Computed values

When Ba4Zr3PbO12 [Im-3m] (+1.6% uniaxial strain along [111], other dimensions held) is calculated with DFT-r2SCAN, the energy difference ΔE with respect to the unstrained lattice is 3.127 meV per atom and the uniaxial stress σ (positive in tension) is 4.096 GPa.